At the PBE0-D3(BJ) level, gaseous SBr2 shows a central-atom-to-ligand S-Br distance of 2.171 Å, an IAO atomic charge at the S center of 0.09 e and a q_Bader(S), central atom of 0.15 e.